Simulation summary

Q: What does DFT-r2SCAN give for Ba2SrI6 (space group P-62m)?
A: The Voigt–Reuss–Hill shear modulus is 10.83 GPa, the Hill-averaged Young's modulus is 28.42 GPa, the elastic stiffness coefficient c$_{11}$ is 39.27 GPa, the elastic stiffness coefficient c$_{12}$ is 21.92 GPa and the elastic stiffness coefficient c$_{13}$ is 18.27 GPa.

Task: estimate the HISS result for Ti2Fe2Ir2SnAl (space group P-4m2) (-2% uniaxial strain along [110]) (remark: doubtful: the cells may be in different spin or electronic states, so their differences needn't come from the stated change).
Answer: mean atomic volume 13.9 Å³ per atom